Compound	Space group	System	Method	Remark	Result
beta-brass (CuZn)	-	-	PET-OMat-S (machine-learned potential)	without LO-TO splitting	ω_max(Γ) 195 cm-1
Hg3S2Te	I-4m2	-	Stillinger-Weber (force field)	-	bulk modulus K 56 GPa
O9TeW2	Cm, monoclinic	-	DFT-PBE	doubtful	harmonic average of the effective mass of holes over crystal directions 1.797 m_0
PbSi3Ge4	Pmm2	-	PET-OMAD-S (machine-learned potential)	-	lowest zone-center optical phonon frequency (negative if imaginary) 45.02 cm-1
Al8Te4Se3S	P3m1	-2.4% biaxial strain in the (0001) plane	PBE+D3(BJ)	doubtful	CBM effective mass 0.58 m_0
Hf3ZrN2	Amm2	at 15 GPa	DFT-PBEsol	-	atomic volume 14 Å3/atom
Br6CsGe2K	Pm, monoclinic	[100] axis strained uniaxially by -3%	rev-vdW-DF2	doubtful	harmonic average of the effective mass of holes over crystal directions 2.034 m_0
AuCuSn2	C2/m	-3% uniaxial strain along [001], other dimensions held	DFT-PBE	doubtful	elastic strain energy 9.901 meV/atom